DFT results

At the r²SCAN level, Ba5MgIn2 (I4/mcm, no. 140) shows a mean Bader atomic volume of barium of 40.1 Å3, a mean Bader atomic volume of magnesium of 70.5 Å3 and a mean Bader atomic volume of indium of 56.3 Å3.